DFT results

Calculations on monoclinic Mo3Ni2AgAl15 in Cm with LDA yield an average DOS within approximately ±0.4 eV of the Fermi level of 0.502 states/eV per atom.
Calculations on monoclinic ordered ZrMoSi0.25Ge0.75 in Pm with AM05 yield an average DOS within approximately ±0.4 eV of the Fermi level of 0.492 states/eV per atom.
With TASK, we obtain for monoclinic Pd2AlSn in P21/c an average DOS within approximately ±0.4 eV of the Fermi level of 0.244 states/eV per atom.
Calculations on orthorhombic TiCoSi in Pnma (-1% axial strain in the [100] direction) with WC yield an average DOS within approximately ±0.4 eV of the Fermi level of 0.765 states/eV per atom.